Calculated properties

Ti<sub>2</sub>CN (I4<sub>1</sub>/amd, No. 141), migration of the Cl interstitial, at rest Cl takes a site of C and pushes that atom out, in the fastest direction, along [001] by PBEsol + harmonic transition-state theory on rescaled r2SCAN geometries and vibrations (remark: not checked against measurements; the lowest interstitial has a host atom off its site, which may take a high barrier to reach; in the undisturbed crystal it would dissolve less, bind to vacancies much more strongly and perhaps move faster; the small cell strains the interstitial, raising its energy; the small cell strains the saddle, raising its energy; a lower path may have been missed; most of the impurity would be trapped at vacancies, so a measured diffusivity would be lower; reaching this path from the most stable site may cost more) → log10 of the diffusivity in m²/s (100 °C) -69.7, log10 of the diffusivity in m²/s (400 °C) -41.9, log10 of the diffusivity in m²/s (800 °C) -29.0, activation energy of diffusion (Arrhenius slope at 400 °C) 4.63 eV, log10 of the diffusion prefactor D0 in m²/s (400 °C) -7.2
Nb<sub>4</sub>N<sub>3</sub> (I4/mmm, No. 139), migration of the B interstitial, on the way B takes a site of N and pushes that atom out, in the fastest direction, within the (001) plane by r2SCAN + harmonic transition-state theory (remark: not checked against measurements; a lower path may have been missed) → log10 of the diffusivity in m²/s (100 °C) -64.8, log10 of the diffusivity in m²/s (400 °C) -38.2, log10 of the diffusivity in m²/s (800 °C) -25.9, activation energy of diffusion (Arrhenius slope at 400 °C) 4.42 eV, log10 of the diffusion prefactor D0 in m²/s (400 °C) -5.1
tantalum disilicide (P6<sub>2</sub>22, No. 180), migration of the O interstitial, in the fastest direction, within the (001) plane by r2SCAN + harmonic transition-state theory (remark: not checked against measurements; reaching this path from the most stable site may cost more) → log10 of the diffusivity in m²/s (100 °C) -13.0, log10 of the diffusivity in m²/s (400 °C) -10.3, log10 of the diffusivity in m²/s (800 °C) -9.0, activation energy of diffusion (Arrhenius slope at 400 °C) 0.45 eV, log10 of the diffusion prefactor D0 in m²/s (400 °C) -6.9
Ni<sub>2</sub>Al<sub>3</sub> (P-3m1, No. 164), migration of the S interstitial, at rest S takes a site of Ni and pushes that atom out, in the fastest direction, within the (001) plane by RPBE + harmonic transition-state theory on rescaled r2SCAN geometries and vibrations (remark: not checked against measurements; the lowest interstitial has a host atom off its site, which may take a high barrier to reach; in the undisturbed crystal it would dissolve less, bind to vacancies more strongly and perhaps move faster; one saddle of the network is mostly a move of host atoms, with an assumed prefactor; reaching this path from the most stable site may cost more) → log10 of the diffusivity in m²/s (100 °C) -17.6, log10 of the diffusivity in m²/s (400 °C) -12.6, log10 of the diffusivity in m²/s (800 °C) -10.3, activation energy of diffusion (Arrhenius slope at 400 °C) 0.82 eV, log10 of the diffusion prefactor D0 in m²/s (400 °C) -6.4
titanium (P6<sub>3</sub>/mmc, No. 194), migration of the N interstitial, in the slowest direction, along [001] by PBEsol + harmonic transition-state theory on rescaled r2SCAN geometries and vibrations (remark: the same calculation in r2SCAN missed its lab check on diffusivities) → log10 of the diffusivity in m²/s (100 °C) -38.1, log10 of the diffusivity in m²/s (400 °C) -23.7, log10 of the diffusivity in m²/s (800 °C) -17.1, activation energy of diffusion (Arrhenius slope at 400 °C) 2.39 eV, log10 of the diffusion prefactor D0 in m²/s (400 °C) -5.9
TiAlN<sub>2</sub> (I4<sub>1</sub>/amd, No. 141), migration of the He interstitial, in the fastest direction, along [001] by PBEsol + harmonic transition-state theory on rescaled r2SCAN geometries and vibrations (remark: not checked against measurements; most of the impurity would be trapped at vacancies, so a measured diffusivity would be lower) → log10 of the diffusivity in m²/s (100 °C) -10.3, log10 of the diffusivity in m²/s (400 °C) -8.6, log10 of the diffusivity in m²/s (800 °C) -7.8, activation energy of diffusion (Arrhenius slope at 400 °C) 0.28 eV, log10 of the diffusion prefactor D0 in m²/s (400 °C) -6.5
dimolybdenum carbide (Pbcn, No. 60), migration of the N interstitial, at rest N takes a site of C and pushes that atom out, in the fastest direction, along [001] by r2SCAN + harmonic transition-state theory (remark: not checked against measurements; the lowest interstitial has a host atom off its site, which may take a high barrier to reach; in the undisturbed crystal it would dissolve less, bind to vacancies more strongly and perhaps move faster; one saddle of the network is mostly a move of host atoms, with an assumed prefactor; most of the impurity would be trapped at vacancies, so a measured diffusivity would be lower; reaching this path from the most stable site may cost more) → log10 of the diffusivity in m²/s (100 °C) -26.9, log10 of the diffusivity in m²/s (400 °C) -17.8, log10 of the diffusivity in m²/s (800 °C) -13.6, activation energy of diffusion (Arrhenius slope at 400 °C) 1.51 eV, log10 of the diffusion prefactor D0 in m²/s (400 °C) -6.5
excess carbon atom in a-Ta<sub>4</sub>N<sub>5</sub>, mean over cells, no tunneling by RPBE + harmonic transition-state theory on rescaled r2SCAN geometries and vibrations (remark: not checked against measurements; a most stable site has a host atom moved to another place, and a lower one may have been missed; an unconverged hop may be higher; a cell of the glass isn't fully settled; the settled glass's own saddles weren't calculated, which makes the barrier unsure; for H in metallic glasses such barriers are mostly above the measured ones; a learned potential made the glass; may be off by several orders of magnitude) → log10 of the diffusivity in m²/s (25 °C) -72.6, log10 of the diffusivity in m²/s (100 °C) -59.3, log10 of the diffusivity in m²/s (400 °C) -35.9
osmium (P6<sub>3</sub>/mmc, No. 194), migration of the F interstitial, in the fastest direction, along [001] by RPBE + harmonic transition-state theory on rescaled r2SCAN geometries and vibrations (remark: not checked against measurements; most of the impurity would be trapped at vacancies, so a measured diffusivity would be lower; reaching this path from the most stable site may cost more) → log10 of the diffusivity in m²/s (100 °C) -18.8, log10 of the diffusivity in m²/s (400 °C) -13.2, log10 of the diffusivity in m²/s (800 °C) -10.5, activation energy of diffusion (Arrhenius slope at 400 °C) 0.95 eV, log10 of the diffusion prefactor D0 in m²/s (400 °C) -6.0
excess helium atom in a-WSi<sub>2</sub>, mean over cells, no tunneling by RPBE + harmonic transition-state theory on rescaled r2SCAN geometries and vibrations (remark: not checked against measurements; a most stable site has a host atom moved to another place, and a lower one may have been missed; for H in metallic glasses such barriers are mostly above the measured ones; a learned potential made the glass; may be off by several orders of magnitude) → log10 of the diffusivity in m²/s (25 °C) -48.4, log10 of the diffusivity in m²/s (100 °C) -40.0, log10 of the diffusivity in m²/s (400 °C) -25.1
tantalum nitride (P-62m, No. 189), migration of the Ar interstitial, on the way Ar takes a site of N and pushes that atom out, in the fastest direction, along [001] by r2SCAN + harmonic transition-state theory (remark: not checked against measurements; the small cell strains the interstitial, raising its energy; the small cell strains the saddle, raising its energy; one saddle of the network is mostly a move of host atoms, with an assumed prefactor; a lower path may have been missed; most of the impurity would be trapped at vacancies, so a measured diffusivity would be lower) → log10 of the diffusivity in m²/s (100 °C) -50.3, log10 of the diffusivity in m²/s (400 °C) -30.4, log10 of the diffusivity in m²/s (800 °C) -21.1, activation energy of diffusion (Arrhenius slope at 400 °C) 3.32 eV, log10 of the diffusion prefactor D0 in m²/s (400 °C) -5.5
Ru2Al3 (I4/mmm), P migration by the interstitial mechanism, in the slowest direction, along [001] by r2SCAN + harmonic transition-state theory (remark: not checked against measurements; most of the impurity would be trapped at vacancies, so a measured diffusivity would be lower) → log10 of the diffusivity in m²/s (100 °C) -37.9, log10 of the diffusivity in m²/s (400 °C) -23.4, log10 of the diffusivity in m²/s (800 °C) -16.8, activation energy of diffusion (Arrhenius slope at 400 °C) 2.40 eV, log10 of the diffusion prefactor D0 in m²/s (400 °C) -5.5
Pd2Si (P-62m), B migration by the interstitial mechanism, in the fastest direction, nearly isotropic by RPBE + harmonic transition-state theory on rescaled r2SCAN geometries and vibrations (remark: not checked against measurements) → log10 of the diffusivity in m²/s (100 °C) -20.9, log10 of the diffusivity in m²/s (400 °C) -14.4, log10 of the diffusivity in m²/s (800 °C) -11.5, activation energy of diffusion (Arrhenius slope at 400 °C) 1.07 eV, log10 of the diffusion prefactor D0 in m²/s (400 °C) -6.5
TiB2 (P6/mmm), C migration by the interstitial mechanism, in the fastest direction, within the (001) plane by PBEsol + harmonic transition-state theory on rescaled r2SCAN geometries and vibrations (remark: not checked against measurements; one hop wasn't confirmed by a DFT saddle, so a barrier may be higher; most of the impurity would be trapped at vacancies, so a measured diffusivity would be lower; reaching this path from the most stable site may cost more) → log10 of the diffusivity in m²/s (100 °C) -9.0, log10 of the diffusivity in m²/s (400 °C) -8.4, log10 of the diffusivity in m²/s (800 °C) -8.1, activation energy of diffusion (Arrhenius slope at 400 °C) 0.10 eV, log10 of the diffusion prefactor D0 in m²/s (400 °C) -7.6
tungsten carbide (P-6m2, No. 187), migration of the P interstitial, at rest P takes a site of C and pushes that atom out, in the fastest direction, within the (001) plane by r2SCAN+rVV10 + harmonic transition-state theory on rescaled r2SCAN geometries and vibrations (remark: not checked against measurements; the small cell strains the interstitial, raising its energy; the small cell strains the saddle, raising its energy; the barrier within one plane is at rougher settings; one saddle of the network is mostly a move of host atoms, with an assumed prefactor; one hop wasn't confirmed by a DFT saddle, so a barrier may be higher; most of the impurity would be trapped at vacancies, so a measured diffusivity would be lower) → log10 of the diffusivity in m²/s (100 °C) -37.2, log10 of the diffusivity in m²/s (400 °C) -23.8, log10 of the diffusivity in m²/s (800 °C) -17.6, activation energy of diffusion (Arrhenius slope at 400 °C) 2.23 eV, log10 of the diffusion prefactor D0 in m²/s (400 °C) -7.1
IrAl (Pm-3m, No. 221), migration of the I interstitial by r2SCAN+rVV10 + harmonic transition-state theory on rescaled r2SCAN geometries and vibrations (remark: not checked against measurements; the real crystal is probably full of vacancies, unlike this ideal one; the small cell strains the interstitial, raising its energy; the small cell strains the saddle, raising its energy; most of the impurity would be trapped at vacancies, so a measured diffusivity would be lower) → log10 of the diffusivity in m²/s (100 °C) -23.9, log10 of the diffusivity in m²/s (400 °C) -16.3, log10 of the diffusivity in m²/s (800 °C) -12.8, activation energy of diffusion (Arrhenius slope at 400 °C) 1.26 eV, log10 of the diffusion prefactor D0 in m²/s (400 °C) -6.9
Ta<sub>5</sub>N<sub>6</sub> (P6<sub>3</sub>/mcm, No. 193), migration of the O interstitial, in the slowest direction, within the (001) plane by RPBE + harmonic transition-state theory on rescaled r2SCAN geometries and vibrations (remark: not checked against measurements; the real crystal is probably full of vacancies, unlike this ideal one; a lower path may have been missed; most of the impurity would be trapped at vacancies, so a measured diffusivity would be lower) → log10 of the diffusivity in m²/s (100 °C) -36.8, log10 of the diffusivity in m²/s (400 °C) -23.1, log10 of the diffusivity in m²/s (800 °C) -16.7, activation energy of diffusion (Arrhenius slope at 400 °C) 2.28 eV, log10 of the diffusion prefactor D0 in m²/s (400 °C) -6.0
niobium disilicide (P6<sub>2</sub>22, No. 180), migration of the C interstitial, in the fastest direction, within the (001) plane by r2SCAN+rVV10 + harmonic transition-state theory on rescaled r2SCAN geometries and vibrations (remark: not checked against measurements) → log10 of the diffusivity in m²/s (100 °C) -21.3, log10 of the diffusivity in m²/s (400 °C) -14.6, log10 of the diffusivity in m²/s (800 °C) -11.5, activation energy of diffusion (Arrhenius slope at 400 °C) 1.12 eV, log10 of the diffusion prefactor D0 in m²/s (400 °C) -6.3
hafnium nitride (Fm-3m, No. 225), migration of the Br interstitial, at rest Br takes a site of N and pushes that atom out by r2SCAN + harmonic transition-state theory (remark: not checked against measurements; the small cell strains the interstitial, raising its energy; the small cell strains the saddle, raising its energy; most of the impurity would be trapped at vacancies, so a measured diffusivity would be lower) → log10 of the diffusivity in m²/s (100 °C) -44.2, log10 of the diffusivity in m²/s (400 °C) -27.7, log10 of the diffusivity in m²/s (800 °C) -20.1, activation energy of diffusion (Arrhenius slope at 400 °C) 2.74 eV, log10 of the diffusion prefactor D0 in m²/s (400 °C) -7.2
Ti<sub>2</sub>AlC (P6<sub>3</sub>/mmc, No. 194), migration of the Ar interstitial, on the way Ar takes a site of Al and pushes that atom out, in the fastest direction, within the (001) plane by PBEsol + harmonic transition-state theory on rescaled r2SCAN geometries and vibrations (remark: not checked against measurements; one hop wasn't confirmed by a DFT saddle, so a barrier may be higher; a lower path may have been missed; most of the impurity would be trapped at vacancies, so a measured diffusivity would be lower) → log10 of the diffusivity in m²/s (100 °C) -15.2, log10 of the diffusivity in m²/s (400 °C) -11.1, log10 of the diffusivity in m²/s (800 °C) -9.2, activation energy of diffusion (Arrhenius slope at 400 °C) 0.68 eV, log10 of the diffusion prefactor D0 in m²/s (400 °C) -6.0
vanadium nitride (P-6m2, No. 187), migration of the F interstitial, on the way F takes a site of N and pushes that atom out, in the slowest direction, nearly isotropic by PBEsol + harmonic transition-state theory on rescaled r2SCAN geometries and vibrations (remark: not checked against measurements; a lower path may have been missed; most of the impurity would be trapped at vacancies, so a measured diffusivity would be lower) → log10 of the diffusivity in m²/s (100 °C) -56.8, log10 of the diffusivity in m²/s (400 °C) -34.0, log10 of the diffusivity in m²/s (800 °C) -23.4, activation energy of diffusion (Arrhenius slope at 400 °C) 3.80 eV, log10 of the diffusion prefactor D0 in m²/s (400 °C) -5.5
tantalum carbide (Fm-3m, No. 225), migration of the I interstitial, at rest I takes a site of C and pushes that atom out by RPBE + harmonic transition-state theory on rescaled r2SCAN geometries and vibrations (remark: not checked against measurements; the small cell strains the interstitial, raising its energy; the small cell strains the saddle, raising its energy; a lower path may have been missed; most of the impurity would be trapped at vacancies, so a measured diffusivity would be lower) → log10 of the diffusivity in m²/s (100 °C) -74.9, log10 of the diffusivity in m²/s (400 °C) -44.7, log10 of the diffusivity in m²/s (800 °C) -30.6, activation energy of diffusion (Arrhenius slope at 400 °C) 5.03 eV, log10 of the diffusion prefactor D0 in m²/s (400 °C) -7.0
hafnium (P6<sub>3</sub>/mmc, No. 194), migration of the B interstitial, in the slowest direction, along [001] by r2SCAN + harmonic transition-state theory (remark: this method missed its lab check on diffusivities) → log10 of the diffusivity in m²/s (100 °C) -35.4, log10 of the diffusivity in m²/s (400 °C) -22.2, log10 of the diffusivity in m²/s (800 °C) -16.1, activation energy of diffusion (Arrhenius slope at 400 °C) 2.20 eV, log10 of the diffusion prefactor D0 in m²/s (400 °C) -5.7
tantalum hemicarbide (P-3m1, No. 164), migration of the N interstitial, in the slowest direction, along [001] by RPBE + harmonic transition-state theory on rescaled r2SCAN geometries and vibrations (remark: not checked against measurements; one saddle of the network is mostly a move of host atoms, with an assumed prefactor) → log10 of the diffusivity in m²/s (100 °C) -54.2, log10 of the diffusivity in m²/s (400 °C) -32.5, log10 of the diffusivity in m²/s (800 °C) -22.4, activation energy of diffusion (Arrhenius slope at 400 °C) 3.62 eV, log10 of the diffusion prefactor D0 in m²/s (400 °C) -5.4
titanium disilicide (Cmcm, No. 63), migration of the C interstitial, in the slowest direction, along [010] by PBEsol + harmonic transition-state theory on rescaled r2SCAN geometries and vibrations (remark: not checked against measurements; most of the impurity would be trapped at vacancies, so a measured diffusivity would be lower) → log10 of the diffusivity in m²/s (100 °C) -30.7, log10 of the diffusivity in m²/s (400 °C) -19.5, log10 of the diffusivity in m²/s (800 °C) -14.4, activation energy of diffusion (Arrhenius slope at 400 °C) 1.85 eV, log10 of the diffusion prefactor D0 in m²/s (400 °C) -5.6
RhAl (Pm-3m), He migration by the interstitial mechanism by r2SCAN + harmonic transition-state theory (remark: not checked against measurements; most of the impurity would be trapped at vacancies, so a measured diffusivity would be lower) → log10 of the diffusivity in m²/s (100 °C) -12.3, log10 of the diffusivity in m²/s (400 °C) -9.6, log10 of the diffusivity in m²/s (800 °C) -8.3, activation energy of diffusion (Arrhenius slope at 400 °C) 0.46 eV, log10 of the diffusion prefactor D0 in m²/s (400 °C) -6.1
vanadium disilicide (P6<sub>2</sub>22, No. 180), migration of the F interstitial, in the slowest direction, within the (001) plane by r2SCAN + harmonic transition-state theory (remark: not checked against measurements; most of the impurity would be trapped at vacancies, so a measured diffusivity would be lower; reaching this path from the most stable site may cost more) → log10 of the diffusivity in m²/s (100 °C) -14.1, log10 of the diffusivity in m²/s (400 °C) -10.7, log10 of the diffusivity in m²/s (800 °C) -9.1, activation energy of diffusion (Arrhenius slope at 400 °C) 0.56 eV, log10 of the diffusion prefactor D0 in m²/s (400 °C) -6.5
excess fluorine atom in a-WN, mean over cells, no tunneling by r2SCAN + harmonic transition-state theory (remark: not checked against measurements; a cell of the glass isn't fully settled; the settled glass's own saddles weren't calculated, which makes the barrier unsure; a most stable site has a host atom moved to another place, and a lower one may have been missed; for H in metallic glasses such barriers are mostly above the measured ones; a learned potential made the glass; may be off by several orders of magnitude) → log10 of the diffusivity in m²/s (25 °C) -54.6, log10 of the diffusivity in m²/s (100 °C) -45.0, log10 of the diffusivity in m²/s (400 °C) -28.0
ruthenium (P6<sub>3</sub>/mmc, No. 194), migration of the Ar interstitial, in the fastest direction, within the (001) plane by r2SCAN + harmonic transition-state theory (remark: not checked against measurements; the small cell strains the interstitial, raising its energy; the small cell strains the saddle, raising its energy; most of the impurity would be trapped at vacancies, so a measured diffusivity would be lower) → log10 of the diffusivity in m²/s (100 °C) -18.7, log10 of the diffusivity in m²/s (400 °C) -13.3, log10 of the diffusivity in m²/s (800 °C) -10.7, activation energy of diffusion (Arrhenius slope at 400 °C) 0.91 eV, log10 of the diffusion prefactor D0 in m²/s (400 °C) -6.4
tantalum diboride (P6/mmm, No. 191), migration of the C interstitial, in the slowest direction, along [001] by r2SCAN+rVV10 + harmonic transition-state theory on rescaled r2SCAN geometries and vibrations (remark: not checked against measurements; the real crystal is probably full of vacancies, unlike this ideal one; most of the impurity would be trapped at vacancies, so a measured diffusivity would be lower) → log10 of the diffusivity in m²/s (100 °C) -17.2, log10 of the diffusivity in m²/s (400 °C) -12.2, log10 of the diffusivity in m²/s (800 °C) -10.0, activation energy of diffusion (Arrhenius slope at 400 °C) 0.81 eV, log10 of the diffusion prefactor D0 in m²/s (400 °C) -6.1
excess boron atom in a-Ta<sub>2</sub>N, mean over cells, no tunneling by PBEsol + harmonic transition-state theory on rescaled r2SCAN geometries and vibrations (remark: not checked against measurements; a most stable site has a host atom moved to another place, and a lower one may have been missed; an unconverged hop may be higher; a site's energy may be too low, if the glass itself settled; for H in metallic glasses such barriers are mostly above the measured ones; a learned potential made the glass; may be off by several orders of magnitude) → log10 of the diffusivity in m²/s (25 °C) -59.1, log10 of the diffusivity in m²/s (100 °C) -48.5, log10 of the diffusivity in m²/s (400 °C) -29.8
hafnium carbide (Fm-3m, No. 225), migration of the B interstitial by PBEsol + harmonic transition-state theory on rescaled r2SCAN geometries and vibrations (remark: not checked against measurements; most of the impurity would be trapped at vacancies, so a measured diffusivity would be lower) → log10 of the diffusivity in m²/s (100 °C) -18.1, log10 of the diffusivity in m²/s (400 °C) -13.1, log10 of the diffusivity in m²/s (800 °C) -10.8, activation energy of diffusion (Arrhenius slope at 400 °C) 0.83 eV, log10 of the diffusion prefactor D0 in m²/s (400 °C) -6.9